Computed values

r2SCAN meta-GGA gives Y5Si4 [P21/c] a ΔEf of -0.84 eV/atom. r2SCAN meta-GGA predicts that Ti₈ON₃ [C2/m] has a ΔEf of -1.58 eV/atom. HSE06 hybrid DFT predicts that ordered In₀.₂₅Ga₀.₇₅N [Cm] has a ΔEf of -0.35 eV/atom. r2SCAN meta-GGA predicts that Ce₃Cr₂N₆ [I4/mmm] has a ΔEf of -1.34 eV/atom.